DFT results

When the (100) surface of TiCoSi (Pnma) (12.1 Å film) is calculated with LDA, the DOS within ~0.2 eV of E<sub>F</sub> is 0.920 states/eV per atom.
When the HfZr<sub>2</sub>CN<sub>2</sub> (010) surface (Imm2) (4.6 Å thick layer) is calculated with PBEsol, the DOS within ~0.2 eV of E<sub>F</sub> is 0.480 states/eV per atom.
When the fcc Co (110) surface (7.5 Å thick layer) is calculated with r2SCAN+rVV10, the DOS within ~0.2 eV of E<sub>F</sub> is 0.918 states/eV per atom, the electron spin polarization in an energy window around E<sub>F</sub> is -66.06 % and the max. atomic spin moment m<sub>s</sub> is 2.070 μB.
We ran PBEsol on the (110) surface of CaHfIrZn (F-43m) (7.0 Å film) and found that its DOS within ~0.2 eV of E<sub>F</sub> is 0.650 states/eV per atom.
We ran optB88-vdW on the TiMoSi<sub>2</sub> (010) surface (P2<sub>1</sub>/m) (9.9 Å thick layer) and found that its DOS within ~0.2 eV of E<sub>F</sub> is 0.679 states/eV per atom.
When a (10-10) thin film of PtPb (ca. 11 Å thick, outermost lead exchanged for antimony) is calculated with PBEsol (remark: doubtful: the k-mesh, or the interpolation on it, may be too coarse), the DOS within ~0.2 eV of E<sub>F</sub> is 0.534 states/eV per atom.
We ran PBE on the Au<sub>3</sub>In (100) surface (Pmmn) (9.4 Å thick layer) and found that its DOS within ~0.2 eV of E<sub>F</sub> is 0.399 states/eV per atom.
When 3R-NbS2 (R3m) is calculated with RPBE, the DOS within ~0.2 eV of E<sub>F</sub> is 0.869 states/eV per atom and the mean Fermi speed is 2.444 10⁵ m/s.